Simulation summary

Ta₈Nb in I4/mmm, tetragonal; OFR2; average volume per atom 17.8 Å³/atom
TiZrRb₄As₄ in I222, orthorhombic; HSE06 hybrid DFT; average volume per atom 35.8 Å³/atom
Ga₅P₂As₂Sb in R3m, rhombohedral; r2SCAN meta-GGA; average volume per atom 22.9 Å³/atom
SrCF in C2/m, monoclinic, -3% biaxial strain in the (001) plane; PET-MAD-S 1.6 (machine-learned potential); average volume per atom 17.1 Å³/atom